Calculated properties

compound & symmetry & method & ΔH$_{f}$ [eV per atom] \\
\hline
N$_{6}$Pm$_{5}$Sm & #12 & DFT (r2SCAN) & -1.68 \\